{"formula": "a-InGaZnO (In:Ga:Zn = 1:1:2)", "case": "O atom (bonded to 1 In, 1 Ga and 2 Zn; to 1 In, 1 Ga and 1 Zn without the defect; 3.52 Å from the defect) at an O vacancy (charge +2; the missing O was bonded to 1 In and 3 Zn; nearest metals Zn at 2.0 Å, Zn at 2.0 Å, Zn at 2.3 Å, In at 2.4 Å and In at 3.3 Å)", "xc": "LAK on r²SCAN geometries", "remark": "such values missed their lab check; a learned potential made the glass; includes a lasting rearrangement of the glass", "¹⁷O NMR quadrupolar coupling parameter C_Q [MHz]": 3.26}
{"formula": "the gas-phase dissociative ionization e⁻ + α-terpinene → C7H9⁺ (SMILES CC1=CC=[C]CC1) + iPr + 2 e⁻", "case": "parent molecule: 1-isopropyl-4-methyl-1,3-cyclohexadiene", "xc": "PBE0-D3(BJ)//ωB97X-D3(BJ)", "remark": "a ground state's spin is unsure", "thermochemical threshold at 0 K [eV]": 11.55}
{"formula": "oxygen vacancy near the a-HfO2/a-InGa3Zn2O8 interface", "case": "2.5 Å into the amorphous InGa3Zn2O8 from interface 1, total charge +2, reaction: H in the O vacancy + H on a nearby anion → the vacancy + H2", "xc": "HSE06 hybrid DFT", "remark": "one path at one site in one model; not checked against measurements", "E_TS − E_IS [eV]": 0.61, "E_a,rev [eV]": 0.13, "E_FS − E_IS [eV]": 0.48}
{"formula": "interstitial O2 in a-InGaZnO with In:Ga:Zn = 1:2:1", "case": "site next to a void, relaxing at q = 0 to triplet O2 with one O–Zn bond of 2.46 Å and no metal bond on the other O", "xc": "HSE06 hybrid DFT", "remark": "a learned potential made the glass; not checked against measurements, and a related check on crystals missed; one site in one model", "U_eff [eV]": -0.06}
{"formula": "the gas-phase dissociative ionization e⁻ + PtCl2(CO)2 → PtCl2(CO) + CO⁺ + 2 e⁻", "xc": "B2GP-PLYP-D3(BJ)//ωB97X-D3(BJ)", "remark": "not checked against measurements", "thermochemical threshold at 0 K [eV]": 15.93}
{"formula": "amorphous InGaZnO4", "case": "O atom (bonded to 1 In, 1 Ga and 2 Zn; 3.70 Å from the defect) at interstitial H (charge +1; as a hydroxyl; nearest metals Zn at 2.5 Å, Ga at 2.5 Å, In at 2.6 Å, In at 3.4 Å and In at 3.4 Å)", "xc": "LAK on r²SCAN geometries", "remark": "such values missed their lab check; a learned potential made the glass", "¹⁷O NMR quadrupolar coupling parameter C_Q [MHz]": -1.56}
{"formula": "cobalt monosilicide", "sg": "P213, No. 198", "case": "native cobalt interstitial", "xc": "r2SCAN meta-GGA", "remark": "this method missed its lab check on diffusion in compounds", "activation barrier for hopping [eV]": 1.39, "activation enthalpy of diffusion, ΔH_f + ΔH_m, at stoichiometry and 300 °C [eV]": 5.86}
{"formula": "monoclinic (P21/c) Hf0.5Zr0.5O2 with Ce on 6.25% of the cation sites", "case": "clamped to the polar phase's (111) plane at -1% biaxial strain, in its own lowest orientation, one quasi-random Hf15Zr15Ce2O64 cell", "xc": "r²SCAN+rVV10", "remark": "the monoclinic phase is strongly distorted", "effective coordination number of cerium": 6.4, "mean bond distance of Ce to its bonded neighbours [Å]": 2.257, "effective coordination number of hafnium": 6.3, "mean bond distance of Hf to its bonded neighbours [Å]": 2.114, "effective coordination number of zirconium": 6.3, "mean bond distance of Zr to its bonded neighbours [Å]": 2.131}
{"formula": "amorphous oxide of In and Ga in the atomic ratio 1:5", "case": "O atom (bonded to 2 In and 1 Ga; 3.40 Å from the defect) at an O vacancy holding one H (charge -1; as H on metal; the missing O was bonded to 1 In and 3 Ga; nearest metals Ga at 1.5 Å, Ga at 2.1 Å, Ga at 2.1 Å, In at 2.3 Å and In at 3.5 Å)", "xc": "LAK on r²SCAN geometries", "remark": "such values missed their lab check; a learned potential made the glass; metals trap two of the electrons, and in HSE06 such forms are almost never as stable as charge +1", "¹⁷O NMR quadrupolar coupling parameter C_Q [MHz]": 5.02}
{"formula": "5-layer stack of BN in Ab Bc Ab Ca Ab stacking", "case": "site order: bottom to top, uppercase = anion", "xc": "HSE06 on r²SCAN+rVV10 geometries", "remark": "not checked against measurements", "M-valley conduction band edge E_c relative to the vacuum level on the upper side [eV]": -0.999, "contribution of layer 1 from the bottom to the conduction band minimum [%]": 8, "contribution of layer 2 from the bottom to the conduction band minimum [%]": 46, "contribution of layer 3 from the bottom to the conduction band minimum [%]": 28, "contribution of layer 4 from the bottom to the conduction band minimum [%]": 14, "contribution of layer 5 from the bottom to the conduction band minimum [%]": 3}
{"formula": "gas-phase reaction InMe2(SiCl3) → InMe2 + SiCl3", "xc": "ωB97M-V//PBE0-D3(BJ)", "remark": "not checked against measurements", "bond-breaking enthalpy at 298 K [kJ/mol]": 277.5, "reaction Gibbs free energy at 298 K and 1 bar [kJ/mol]": 230, "reaction Gibbs free energy at 500 K and 1 bar [kJ/mol]": 195, "reaction Gibbs free energy at 700 K and 1 bar [kJ/mol]": 159}
{"formula": "N vacancy near the interface of Si3N4 deposited on the polar faces of GaN", "case": "in GaN, 6.0 Å from interface 2 (GaN (000-1), N face, against Si3N4), 4 Ga neighbours", "xc": "HSE06 hybrid DFT", "remark": "one site in one model; this method missed its lab check", "U_eff (q = +2) [eV]": -0.05, "U_eff (q = +1) [eV]": 2.68, "U_eff (q = 0) [eV]": 0.08}